compound & case & method & N↑ − N↓ summed over all C atoms [electrons] & N↑ − N↓ summed over all Si atoms [electrons] \\
\hline
4H-silicon carbide & vacancy on the C sublattice (VC), 4H, C(k) site, q = -1, S = 1/2, approx. Cs symmetry & PBEsol on HSE06 geometries & 0.32 & 0.68 \\